Simulation summary

Q: What does PBEsol give for monoclinic DyNbO4 in C2/c?
A: The average nearest-neighbor distance around Dy (CN = 8) is 2.349 Å.